Formula; Space group; Functional; Result
trigonal HgAsP; P3m1, No. 156; r2SCAN+rVV10; bulk elastic modulus 30 GPa
rhombohedral rubidium dysprosium scandium selenide Rb₄Dy₃ScSe₈; R-3m, No. 166; r2SCAN+rVV10; "nearest-neighbour bond length d(Sc–Se) 2.78 angstrom; nearest-neighbour bond length d(Dy–Se) 2.86 angstrom; nearest-neighbour bond length d(Rb–Se) 3.37 angstrom"
tetragonal thallium silver palladium chloride Tl₂AgPdCl₆; I4/m, No. 87; r2SCAN+rVV10; "N_6s(EF) of Tl in states/(eV·Tl atom) 0.001; N_6p(EF) of Tl in states/(eV·Tl atom) 0.001; N_4d(EF) of Ag in states/(eV·Ag atom) 0.083; N_4d(EF) of Pd in states/(eV·Pd atom) 0.71; N_3p(EF) of Cl in states/(eV·Cl atom) 0.13"
tetragonal Sc₄AsSe₃; I4/mmm, No. 139; r2SCAN; "dip position in the reflection spectrum 580 nm; reflectance at the dip 12 %"